Formula	Case	Method	Shortest Ti–O bond length (central atom to ligand) [angstrom]	Largest Ti–O separation between centre and ligand [angstrom]	Ti–S distance [angstrom]	Narrowest O–Ti–O angle [degrees]	Maximum bond angle θ(O-Ti-O) [degrees]	Smallest ∠(O–Ti–S) [degrees]
gaseous Ti(OMe)4(SMe2)	name: (dimethyl sulfide)tetramethoxotitanium	ωB97X-D3(BJ)	1.805	1.834	2.742	99	121	79